Zn2SnO4 (P4122) containing 7.7×10²⁰ cm⁻³ substitutional Ce on Sn sites (6.25% site fraction) (periodic array of neutral dopants, at the undoped r2SCAN lattice, no spin-orbit coupling) was studied in r2SCAN (remark: not checked against measurements), where its mean energy of the lowest Ce f level in the conduction band (above the valence band edge) equals 2.24 eV, its bottom of the lowest Ce f level in the conduction band (above the valence band edge) equals 2.24 eV, its top of the lowest Ce f level in the conduction band (above the valence band edge) equals 2.24 eV, its filling of the lowest Ce f level in the conduction band equals 0.0 % and its share on Ce of the lowest Ce f level in the conduction band equals 99 %.